Computed values

IrAsSe (P2_13) by SCAN0 → calculated VBM–CBM gap 3.00 eV
Sc2RhGa3 (P6_3/mmc) by HSE12s → calculated VBM–CBM gap 0.00 eV
La3Ag3In (P-1), (001) face, t_film = 14.6 Å by GGA-PBEsol → calculated VBM–CBM gap 0.00 eV
AcOH (R-3m), (10-10) face, t_film = 6.0 Å by HSE06 hybrid DFT → calculated VBM–CBM gap 2.50 eV
TiNi2Cu (Pmmn) by HSE12s → calculated VBM–CBM gap 0.00 eV
La3Pt4Zn3Cd (Cm) by r2SCAN meta-GGA → calculated VBM–CBM gap 0.00 eV
Ba3Nb2TiO9 (P-3m1) by GGA-PBEsol → calculated VBM–CBM gap 0.00 eV
GaB2P2Sb (P3m1), (11-20) surface, 9.0 Å film by HSEsol → calculated VBM–CBM gap 0.85 eV
Ca3Pt4Ga2 (C2/m), (010) face, t_film = 4.2 Å by HSE06 hybrid DFT → calculated VBM–CBM gap 0.00 eV
Sc3RhPd2Ga3 (P-62m) by GGA-PBEsol → calculated VBM–CBM gap 0.00 eV
MgIn3Sn2 (Cmmm) by HSE06 hybrid DFT → calculated VBM–CBM gap 0.00 eV
MgPtSn (P-62m), (10-10) surface, 4.3 Å film by HSE06 hybrid DFT → calculated VBM–CBM gap 0.00 eV
ordered Ta0.8Nb0.2Mo (P4/mmm), (101) face, t_film = 9.4 Å by HSEsol → calculated VBM–CBM gap 0.00 eV
ZrRh2 (Pnma), (100) surface, 8.3 Å film by HSEsol → calculated VBM–CBM gap 0.00 eV
HfTiSe3Te (Pm), sheet, 2 layers by HISS (remark: doubtful) → calculated VBM–CBM gap 0.40 eV
TaNbCrFe (P4mm), (110) face, t_film = 4.3 Å by HISS → calculated VBM–CBM gap 0.00 eV